DFT results

According to M11-L, NbMo (R-3m) has a calculated E_gap of 0.00 eV.
At the PBEsol+D3 level, Cs3FH2 (Cmcm) shows a calculated E_gap of 2.41 eV.
According to OFR2, zirconium nitride (Zr4N3) (Cmmm) ((001) biaxial strain, ε = -2.4%) has a calculated E_gap of 0.00 eV.
At the OFR2 level, YNiIn intermetallic (P-62m) (under biaxial strain of +3% in the (10-10) plane, other dimensions fixed) shows a calculated E_gap of 0.00 eV.
At the LDA level, cuprous azide (I41/amd) shows a calculated E_gap of 0.89 eV. In experiments on CuN3 (I41/a), the band gap is 4.17 eV.
According to r²SCAN, potassium sodium manganese chloride (KNaMnCl6) (C2) (parallel spins) has a calculated E_gap of 1.69 eV.
According to HSE, Hf2NbSe3Te3 (P3m1) (-1% biaxial strain in the (0001) plane) has a calculated E_gap of 0.00 eV.
At the HSE level, Ag4IrNiAl6 intermetallic (P4mm) shows a calculated E_gap of 0.00 eV.
According to r2SCAN-L, In3AlN2As2 (Cm) has a calculated E_gap of 0.00 eV.
According to HSE, SrPdCu4 intermetallic (P-6m2) ((0001) biaxial strain, ε = -0.75%) has a calculated E_gap of 0.00 eV.
At the r²SCAN level, cesium sodium phosphide (Cs3Na3P2) (P3m1) shows a calculated E_gap of 0.21 eV.
According to PBE0, O8Sb2Sr3 (R-3m) ((0001) biaxial strain, ε = +2%) has a calculated E_gap of 5.04 eV.